r2SCAN+rVV10 run on a shorted capacitor of polar (Pca21) ZrO2 (001) between Ti-ended TiN(111) electrodes, 8 cation planes thick, rock-salt TiN strained to fit the film, abrupt single-domain model, polarization counted from cubic fluorite, with 1/2 O added for each outermost cation at its top interface, polarized toward the top interface (remark: not checked against measurements; includes any change in the interface's reconstruction) finished: energy relative to the stoichiometric interface (O₂ reference at 0 K, uncorrected) = -5.81 eV per O added
PBE0-D3(BJ)/SMD//B3LYP-D4 run on aqueous Si-Si bond oxidation reaction Si(OH)₃-Si(SiH₃)₃ + H₂O₂ (cluster model of silicon), extra explicit H2O: 3, etchant: 1 mol/L, reaction type: multistep oxidation (remark: this method missed its lab check; in ωB97M-V/SMD it lies below a neighboring minimum, so is no barrier from that side) finished: Gibbs free energy difference ΔG at 25 °C of transition state 1 (Si-O formation accompanied by H transfer) with respect to the sum of the isolated reactants = 71.5 kJ mol⁻¹
HSE06 run on ZnInGaO₄ in R3m, K_Ga finished: distance of the K atom from the lattice site, charge 0 = 0.03 Å
PBEsol run on single gold adatom on silver (111) subjected to 3% in-plane biaxial compression (remark: not checked against measurements) finished: activation energy for adatom hopping along the easiest direction = 0.063 eV
r2SCAN+rVV10 run on clean adatom-covered Si(111)-(2×2) surface, reaction GeH3SiH3(g) → GeH3* + SiH3* (dissociative adsorption; GeH3 goes to the Si adatom and SiH3 to the Si rest atom) at an adatom and the nearest rest atom (bare Si and bare Si), cell cross-section 1.54 nm² parallel to the surface finished: TS distance between the Ge and Si atoms that become bonded = 2.98 Å, R(Si-Si) in the transition-state geometry, new bond = 2.82 Å, TS bond length of the Ge–Si bond that is cleaved = 2.52 Å, lower bound on the size of the imaginary frequency along the reaction coordinate at the TS = 163 cm-1
HSE06 run on θ-Al₂O₃, V_O-C_O complex, in the lowest-energy configuration along its migration path (remark: a rival form or path lies close; not checked against measurements) finished: relaxation volume in charge state -2 with the Fermi level at the valence band maximum = 8.7 Å³, relaxation volume ΔV_rel of the -2 charge state, Fermi energy at the conduction band edge = -5.8 Å³
r2SCAN run on Nb₃Al in Pm3̄n, freestanding 1.09 nm thick membrane with (111) surface orientation, made, 15 atomic planes, both outermost planes Al, [101̄] transport at 300 K, from projections onto atom-centered spheres finished: layer-resolved ballistic conductance fraction (layer 13 from the top, Al plane) = 0.4 %, layer-resolved ballistic conductance fraction (layer 14 from the top, Nb plane) = 14.6 %, layer-resolved ballistic conductance fraction (layer 15 from the top, Al plane) = 0.6 %
RPBE//r2SCAN+rVV10 run on CaF2(111), reaction Ca* + 2 F* + pyridine(g) → Ca vacancy + CaF2(py)(g) (py = pyridine) at a top Ca atom (originally bonded to 7 F), 1.52 nm² cell (remark: not checked against measurements) finished: energy of the overall reaction per atom removed = 3.87 eV